Calculated properties

When ScCu$_{3}$In$_{2}$O$_{6}$ (C2/m, No. 12) (under biaxial strain of +2.4% in the (001) plane) is calculated with PBEsol, the volume is 13.8 Å³ per atom. We ran EAM (force field) on FeCo2Pt (Pmmm) and found that its volume is 11.8 Å³ per atom.